| compound | case | functional | remark | adsorption energy (negative if bound) [eV] | change in adsorption energy from the clean surface (positive if weaker) [eV] |
|---|---|---|---|---|---|
| Ru(Me-amd)2(CO)2 adsorbed on Ru(0001) precovered with 3.8 NH per nm² | 1.59 nm² cell, Me-amd: N,N'-dimethylacetamidinate | RPBE//rev-vdW-DF2 | the same calculation in rev-vdW-DF2 missed its lab check on clean surfaces | 0.48 | 1.27 |